Computed values

Zr$_{6}$FeTeS [P$\bar{6}$] by r²SCAN → ΔE$_{f}$ -0.65 eV/atom
WC-type tantalum monocarbide by GGA-PBEsol → ΔE$_{f}$ -0.24 eV/atom [measured: TaC (phase not stated): formation enthalpy -144.1 kJ/mol (single crystal, 298.15 K, extrapolated to x = 1 from TaC_x data, oxygen bomb calorimetry)]
BiGaTe$_{2}$H$_{2}$ [Pmm2] by GGA-PBEsol → ΔE$_{f}$ 0.16 eV/atom
MgAgZnSn [F$\bar{4}$3m] by SevenNet-l3i5 (machine-learned potential) → ΔE$_{f}$ -0.03 eV/atom
lead metastannate [Amm2] by GGA-PBEsol → ΔE$_{f}$ -1.46 eV/atom
TiTaRu$_{2}$ [P2/m] by GGA-PBE → ΔE$_{f}$ -0.17 eV/atom
In$_{3}$ScO$_{6}$ [R32] by GGA-PBE (remark: doubtful: it includes the strain energy of another functional's geometry) → ΔE$_{f}$ -2.01 eV/atom
NbWS$_{2}$Se$_{2}$ [P$\bar{6}$m2] by rVV10 (remark: doubtful: it includes the strain energy of another functional's geometry) → ΔE$_{f}$ -0.76 eV/atom
zirconium silicon sulfide [P4/nmm] by MACE-MPA-0 (machine-learned potential) → ΔE$_{f}$ -1.22 eV/atom
Ir$_{2}$NiRuAl$_{4}$ [Cmmm] by GGA-PBE (remark: doubtful: it includes the strain energy of another functional's geometry) → ΔE$_{f}$ -0.80 eV/atom
Ir$_{2}$Co$_{3}$AgAl$_{6}$ [P$\bar{3}$m1] by GGA-PBE → ΔE$_{f}$ -0.55 eV/atom
CaHgH$_{3}$ [R3c] by PET-MAD-S 1.6 (machine-learned potential) → ΔE$_{f}$ -0.09 eV/atom
BaC2 [R-3m] by GGA-PBEsol → ΔE$_{f}$ 0.19 eV/atom [measured: BaC2 (I4/mmm): formation enthalpy -74.057 kJ/mol (298 K)]
EuSc2O4 [Pnma] by PBE+U → ΔE$_{f}$ -3.73 eV/atom
ZnSnN2 [R3m] by MACE-MPA-0 (machine-learned potential) → ΔE$_{f}$ 0.08 eV/atom
ordered In$_{0.5}$Al$_{0.5}$Sb [P3m1] by r²SCAN → ΔE$_{f}$ -0.23 eV/atom